Task: estimate the SCAN result for tetragonal LuNbO4 (lutetium niobium oxide) (P-4m2).
Answer: harmonic average of the effective mass of holes over crystal directions 1.503 mₑ

Task: estimate the PBE result for trigonal PbZrNBi (P3m1).
Answer: density 8.596 g cm⁻³, mean nearest-neighbour distance 2.510 angstrom, a-axis length 3.537 angstrom, unit-cell parameter c 9.298 angstrom and mean first-shell distance ⟨R⟩ for the Bi site 3.074 angstrom

Task: estimate the HSE06 result for CaVAsO6 (Cm) (+1% biaxial strain in the (001) plane).
Answer: calculated direct gap E_g,dir 3.924 eV

Q: What does GFN1-xTB (tight binding) give for WS2 (P63/mmc) (+1.2% uniaxial strain along [11-20])?
A: The effective mass of electrons is 0.58 mₑ.

Task: estimate the HSE06 result for trigonal Cs2ZrF6 (cesium zirconium fluoride) (P-3m1).
Answer: calculated VBM–CBM gap 9.28 eV

Task: estimate the r2SCAN result for orthorhombic TiSi2O6 (C222) (+1.5% equibiaxial strain in (001), other strain components zero).
Answer: calculated direct gap E_g,dir 4.511 eV

Task: estimate the PET-OMat-S (machine-learned potential) result for orthorhombic Sc2GaN3 (scandium gallium nitride) (Immm) (uniaxial [100] strain of +1.2%).
Answer: volume per atom 11.1 Å³/atom

Task: estimate the MACE-MPA-0 (machine-learned potential) result for La3ScO6 (Cm).
Answer: min. optical phonon freq. at Γ (imag. as negative) 67.79 cm-1

Q: What does LDA give for tetragonal SnZnTe2 (tin zinc telluride) (I4/mcm)?
A: The formation energy from the elements is 0.11 eV per atom.

Q: What does LDA give for monoclinic GaVS2Se2 (Pm) (remark: doubtful: it includes the strain energy of another functional's geometry)?
A: The formation energy from the elements is -0.57 eV per atom.

Task: estimate the MACE-MPA-0 (machine-learned potential) result for tetragonal TiMo3Co8 intermetallic (P-4m2).
Answer: min. optical phonon freq. at Γ (imag. as negative) 24.10 cm-1

Q: What does PBEsol give for trigonal MnFe2 intermetallic (P-3m1) (under biaxial strain of -3% in the (0001) plane)?
A: The density of states N(E) averaged over approximately E_F ± 0.2 eV is 1.505 states/eV per atom and the average v_F is 3.164 10⁵ m/s.